compound; space group; theory; volume [Å³/atom]
Co3NbW; Cc, monoclinic; r2SCAN; 12.8